Calculated properties

Cd4STe2Se in Pmm2 | PBE0 (remark: doubtful: it includes the strain energy of another functional's geometry) | energy of mixing from Cd4SSe3 and Cd4STe3 in the Pmm2 structure: 11.72 meV/atom